HSE06 run on Sr8Pt2PdAu (No. 2) finished: density of states within about 0.4 eV of the Fermi level = 0.508 states/eV per atom, highest zone-centre vibration of the computed cell = 123.0 cm⁻¹, energy of mixing from Sr4PtPd and Sr4PtAu in the C2/m structure = -0.011 meV/atom
MACE-MPA-0 (machine-learned potential) run on In5Al3As8 (No. 8) finished: lowest optical phonon at the zone centre (negative if imaginary) = 37.58 cm⁻¹
r2SCAN run on CaPtSi (No. 129) finished: resistivity times mean free path, ρλ (along c) = 39.34 10⁻¹⁶ Ω m²
mTASK run on K6S2Se (No. 139) (remark: doubtful) finished: mean electron mass = 0.98 electron masses
r2SCAN+D3(BJ)-ATM run on YSc2InN (No. 123) finished: volume = 19.1 Å³ per atom
r2SCAN run on NbTa3 (No. 131) finished: volume = 18.5 Å³ per atom
PBEsol run on chalcopyrite copper indium sulfide (No. 122) finished: calculated band gap = 0.00 eV [measured: band gap 1.53 eV (chalcopyrite)]
LDA run on Cr2Ni3Pt3 (No. 69) finished: density of states within about 0.4 eV of the Fermi level = 1.268 states/eV per atom, spin polarisation near the Fermi level = 59.61 %, largest spin moment on one atom = 2.264 μB
HSE03 run on La4SeO (No. 8) finished: calculated band gap = 0.00 eV
PBEsol run on VCrPt4 (No. 47), -1.5% axial strain in the [010] direction (remark: without LO-TO splitting) finished: top optical phonon = 257 cm⁻¹
vdW-DF2 run on YZrPtPd (No. 216) (remark: without LO-TO splitting) finished: top optical phonon = 162 cm⁻¹
MACE-MPA-0 (machine-learned potential) run on TiTaSi2 (No. 71) finished: energy of formation = -0.39 eV per atom
HSE06 run on cubic double perovskite Cs2KInCl6 finished: calculated smallest direct gap = 5.079 eV
PBEsol run on Zr2CrAu (No. 225) (remark: without LO-TO splitting) finished: top optical phonon = 194 cm⁻¹
PBEsol run on Al5P3Sb2 (No. 119) (remark: doubtful) finished: hole mass (harmonic mean over directions) = 0.289 m_e
PBEsol run on Li2In2Se3Te (No. 5) (remark: without LO-TO splitting) finished: top optical phonon = 346 cm⁻¹